DFT results

Formula	Case	Theory	Remark	Mean reaction energy per molecule [eV]	Reaction energy of putting back the most weakly held molecule [eV]
amorphous Si2N2O with 1.7 NH2, 3.4 OH and 3.4 NH per nm²	full inhibitor layer of (dimethylamino)trimethylsilane (bound by SiMe3(NMe2) + H* → SiC3H9* + C2H7N), 1.18 nm² cell, 2.5 molecules per nm²	HSE06-D3(BJ)//r2SCAN+rVV10	r2SCAN+rVV10 missed its lab check on layers' densities and losses; one patch of a glass that a learned potential made; the slab has a lower form	-0.85	-0.64